We ran DFT-r2SCAN on a free-standing 0.62 nm thick (110) film of CoSi (P213) (12 atomic layers, both faces Si-terminated and cut 0.58 Å above the next Co/Si layer, with 3.7 O atoms/nm² adsorbed in an ordered layer on the top face) (remark: magnetic here, unlike the bulk, perhaps spuriously) and found that its perpendicular offset Δz of O above the highest-lying atom of the film is 0.93 Å, its d_min(O_ads–Si) is 1.59 Å and its d_min(O_ads–Co) is 1.95 Å.